Q: What does r2SCAN-L give for Cu6GaGe [P-6m2]?
A: The electronic density of states near the Fermi level (within about 0.2 eV) is 0.318 states/eV per atom.

Task: estimate the r2SCAN+rVV10 result for AlB₃N₃As [R3m].
Answer: electronic density of states near the Fermi level (within about 0.2 eV) 0.100 states/eV per atom

Task: estimate the r2SCAN-L result for TaMoAu₂ [Cmmm].
Answer: electronic density of states near the Fermi level (within about 0.2 eV) 0.916 states/eV per atom and average electron speed at the Fermi level 4.054 10⁵ m/s

Q: What does LDA give for RhAl2In [I-4m2]?
A: The electronic density of states near the Fermi level (within about 0.2 eV) is 0.570 states/eV per atom and the average electron speed at the Fermi level is 4.053 10⁵ m/s.